trigonal Cu2GaScO4 in P-3m1, no. 164 by PET-OMAD-S (machine-learned potential) => volume 11.7 Å³ per atom
tetragonal Ba2FeNiO6 in P4/mmm, no. 123 by PET-OMat-S (machine-learned potential) => modulus of rigidity (Hill average) 57.11 GPa, E_Hill 144.7 GPa, elastic tensor component C11 181.6 GPa, elastic tensor component C12 74.40 GPa, elastic tensor component C13 69.20 GPa, elastic tensor component C33 147.9 GPa
SnMoSe4, free-standing 2D crystal by PBE => electronic density of states near the Fermi level (within about 0.2 eV) 0.352 states/eV per atom
Sc2GeSiO7 in Cm by LDA (remark: doubtful) => hole effective mass m_h* harmonically averaged over directions 2.922 m_e